Calculated properties

1. Ca2La2AlGaS8 (space group Pm): PBEsol0 (remark: doubtful: it includes the strain energy of another functional's geometry) mixing energy relative to CaLaAlS4 and CaLaGaS4 in the P21/m structure 0.110 meV/atom